{"formula": "trigonal HfMoC2", "sg": "P-3m1", "xc": "DFT-r2SCAN", "density of states within about 0.4 eV of the Fermi energy [states/eV per atom]": 0.332}
{"formula": "tetragonal TiNbN2", "sg": "I41/amd", "xc": "DFT-PBEsol", "density of states within about 0.4 eV of the Fermi energy [states/eV per atom]": 0.452}
{"formula": "Pt2SSe3", "sg": "Pm", "xc": "PBE+D3(BJ)", "density of states within about 0.4 eV of the Fermi energy [states/eV per atom]": 0.227}
{"formula": "orthorhombic RuCu3Al8", "sg": "C222", "case": "Zn replacing Cu (ZnCu) (site 2 of 3), substituted fraction x = 1/9", "xc": "DFT (LDA)", "density of states within about 0.4 eV of the Fermi energy [states/eV per atom]": 0.392}
{"formula": "lautite (CuAsS)", "case": "neutral Cu interstitial (Cu_i), 24-atom simulation cell", "xc": "DFT-r2SCAN", "density of states within about 0.4 eV of the Fermi energy [states/eV per atom]": 0.146}
{"formula": "C15b HfNi5", "xc": "DFT-PBE", "remark": "doubtful", "density of states within about 0.4 eV of the Fermi energy [states/eV per atom]": 1.083}
{"formula": "hexagonal close-packed Zn", "xc": "DFT-PBE", "density of states within about 0.4 eV of the Fermi energy [states/eV per atom]": 0.212}
{"formula": "La2Pd2Cd", "sg": "P4/mbm", "case": "neutral Pd interstitial, 30-atom cell", "xc": "DFT-PBEsol", "density of states within about 0.4 eV of the Fermi energy [states/eV per atom]": 0.604}
{"formula": "hexagonal LiC12", "sg": "P6/mmm", "xc": "DFT (LDA)", "density of states within about 0.4 eV of the Fermi energy [states/eV per atom]": 0.123}
{"formula": "In2PSb", "sg": "R3m", "case": "neutral Sb vacancy, 28-atom cell", "xc": "WC", "density of states within about 0.4 eV of the Fermi energy [states/eV per atom]": 0.141}
{"formula": "orthorhombic Nb6B3C", "sg": "Amm2", "xc": "DFT-PBEsol", "density of states within about 0.4 eV of the Fermi energy [states/eV per atom]": 0.279, "energy of mixing ΔE_mix (reference states: Nb3B2 and Nb3C2, both in space group P4/mbm) [meV atom⁻¹]": -14.49}
{"formula": "monoclinic Si3CGe2", "sg": "Cm", "case": "neutral vacant Si site (VSi) (next to 2 C), 30-atom simulation cell", "xc": "DFT-PBEsol", "density of states within about 0.4 eV of the Fermi energy [states/eV per atom]": 0.252}
{"formula": "triclinic NbWMo2S8", "sg": "P1", "xc": "PBE+D3(BJ)", "remark": "doubtful: it relaxed to a cell whose proportions differ from the given one's by over 8%", "density of states within about 0.4 eV of the Fermi energy [states/eV per atom]": 0.242}
{"formula": "cubic Laves phase Be2Cu", "case": "Zn replacing Cu (ZnCu), substituted fraction x = 1/8", "xc": "DFT (LDA)", "density of states within about 0.4 eV of the Fermi energy [states/eV per atom]": 0.166}
{"formula": "orthorhombic RuB2", "xc": "DFT-r2SCAN", "density of states within about 0.4 eV of the Fermi energy [states/eV per atom]": 0.228}
{"formula": "monoclinic TaNb3Se8", "sg": "P2/m", "case": "neutral vacant Se site (VSe) (site 3 of 4), 24-atom simulation cell", "xc": "DFT-PBEsol", "density of states within about 0.4 eV of the Fermi energy [states/eV per atom]": 0.692}